Calculated properties

Crystal	Symmetry	Functional	Drude plasma frequency [eV]	√⟨v_F²⟩ [×10⁵ m/s]	Resistivity–mean free path product (ρλ) [×10⁻¹⁶ Ω m²]	ωp,min [eV]	Maximum plasma frequency [eV]	Electrical resistivity times electron mean free path (ρ·λ) for transport along the best axis [×10⁻¹⁶ Ω m²]
Ag2Ca2Cu15	R-3m, #166	r2SCAN meta-GGA	5.58	7.44	12.5	5.18	6.31	10.4